Calculated properties

With rev-vdW-DF2//r2SCAN+rVV10, we obtain for the removal of one surface atom as TiF4(g) on rearranged form of fluorinated rutile TiO2(110), with terminal F and bridging F, after replacing 3.5 O per nm² by 2 F each (1.15 nm^2 surface supercell) (remark: not checked against measurements; a rebuilt layer, which a real surface needn't reach; an upper bound; sensitive to the slab's thickness) a removal energy at the easiest site found, with any ligands taken from the surface of 1.04 eV.